TiSi (Pnma), Zr migration by the vacancy mechanism, on Ti's site, paired with a vacancy of Ti, axes b < c < a / r²SCAN (remark: not checked against measurements) / solute-vacancy binding energy (positive if they attract): 0.05 eV
MoC (P-6m2), In diffusing by the vacancy mechanism, replacing molybdenum, with a molybdenum-site vacancy as its partner / PBEsol on r²SCAN geometries (remark: not checked against measurements; the host rearranges differently round the pair and the lone vacancy) / solute-vacancy binding energy (positive if they attract): 1.16 eV